Calculated properties

Cs2RbMg3H9 (R-3m) was studied in DFT-r2SCAN, where its effective hole mass parallel to the ab plane equals 1.7 m₀ and its hole effective mass along c equals 0.88 m₀.
Within r2SCAN+rVV10, RhO2F4 (#2) is found to have an effective mass of holes at an angle of 3° to [10−1] of 1.5 m₀ and a hole effective mass at 9° from the normal to the ac plane of 31 m₀.
Ga4CdMgS8 (#81) was studied in DFT-r2SCAN, where its effective hole mass parallel to the ab plane equals 1.6 m₀ and its hole effective mass along c equals 1.6 m₀.
Within DFT-r2SCAN, ordered Ba1.5Sr0.5Ge (#72) is found to have an effective mass of holes in the a direction of 0.29 m₀, a hole effective mass along c of 0.37 m₀ and a b-axis hole mass mh,b of 1.2 m₀.